Calculated properties

Within r2SCAN+rVV10, the tetragonal polymorph of HfO2 (P42/nmc) with cerium replacing 6.25% of the host cations (clamped to the polar phase's (111) plane at 0% biaxial strain, in its own lowest orientation, one quasi-random Hf30Ce2O64 cell) (remark: not checked against measurements) is found to have a pseudocubic lattice parameter, shortest axis of 5.068 Å, a pseudocubic lattice parameter bpc, with apc ≤ bpc ≤ cpc of 5.073 Å and a length of the longest pseudocubic cell edge of 5.203 Å.
Within GGA-PBEsol, Al-doped tetragonal (P42/nmc) Hf0.5Zr0.5O2 with Al on 6.25% of cation sites and compensating vacancies on 1.56% of O sites (clamped to the polar phase's (111) plane at +1% biaxial strain, in its own lowest orientation, one quasi-random Hf15Zr15Al2O63 cell) (remark: not checked against measurements; the tetragonal cell is distorted, and is tetragonal only on average) is found to have a pseudocubic lattice parameter, shortest axis of 5.051 Å, a pseudocubic lattice parameter bpc, with apc ≤ bpc ≤ cpc of 5.051 Å and a length of the longest pseudocubic cell edge of 5.191 Å.
monoclinic ZrO2, space group P21/c, with Y on 12.5% and Mo on 6.25% of cation sites (stress-free, one quasi-random Zr26Y4Mo2O64 cell) was studied in HSE (remark: not checked against measurements), where its pseudocubic lattice parameter, shortest axis equals 5.176 Å, its pseudocubic lattice parameter bpc, with apc ≤ bpc ≤ cpc equals 5.210 Å and its length of the longest pseudocubic cell edge equals 5.361 Å.
monoclinic P21/c HfO2 with 3.12% cation-site Ba doping and 1.56% of O sites vacant for charge compensation (clamped to the polar phase's (001) plane at +1% biaxial strain, in its own lowest orientation, one quasi-random Hf31BaO63 cell) was studied in DFT-LDA (remark: not checked against measurements), where its pseudocubic lattice parameter, shortest axis equals 5.028 Å, its pseudocubic lattice parameter bpc, with apc ≤ bpc ≤ cpc equals 5.177 Å and its length of the longest pseudocubic cell edge equals 5.254 Å.
Within r²SCAN, monoclinic (P21/c) ZrO2 with Y on 6.25% of the cation sites and compensating vacancies on 1.56% of the O sites (clamped to the polar phase's (001) plane at -2% biaxial strain, in its own lowest orientation, one quasi-random Zr30Y2O63 cell) (remark: not checked against measurements) is found to have a pseudocubic lattice parameter, shortest axis of 4.986 Å, a pseudocubic lattice parameter bpc, with apc ≤ bpc ≤ cpc of 5.190 Å and a length of the longest pseudocubic cell edge of 5.430 Å.
Within GGA-PBEsol, vacancy-compensated antipolar Pbca-HfO2 (3.12 cation% Y, 3.12 cation% Gd, 1.56% of O sites vacant) (stress-free, one quasi-random Hf30YGdO63 cell) (remark: not checked against measurements) is found to have a pseudocubic lattice parameter, shortest axis of 5.008 Å, a pseudocubic lattice parameter bpc, with apc ≤ bpc ≤ cpc of 5.076 Å and a length of the longest pseudocubic cell edge of 5.234 Å.
Within HSE, vacancy-compensated monoclinic P21/c HfO2 (12.5 cation% Al, 3.12% of O sites vacant) with the dopants in successively filled adjacent cation layers perpendicular to [010] of the polar phase (stress-free, Hf28Al4O62 cell) (remark: not checked against measurements) is found to have a pseudocubic lattice parameter, shortest axis of 5.104 Å, a pseudocubic lattice parameter bpc, with apc ≤ bpc ≤ cpc of 5.125 Å and a length of the longest pseudocubic cell edge of 5.299 Å.
monoclinic (P21/c) HfO2 with Si on 6.25% of the cation sites and Ce on 6.25% of the cation sites (stress-free, one quasi-random Hf28Si2Ce2O64 cell) was studied in HSE (remark: not checked against measurements), where its pseudocubic lattice parameter, shortest axis equals 5.137 Å, its pseudocubic lattice parameter bpc, with apc ≤ bpc ≤ cpc equals 5.138 Å and its length of the longest pseudocubic cell edge equals 5.372 Å.